First-principles data

Crystal & Space group & Theory & Remark & Alloy formation enthalpy from the I4/mmm parent compounds Ta₃Te₂ and Ta₃S₂ [meV/atom] \\
\hline
orthorhombic ordered Ta₃Te₀.₅S₁.₅ & Amm2 & vdW-DF-cx & doubtful: it includes the strain energy of another functional's geometry & -0.363 \\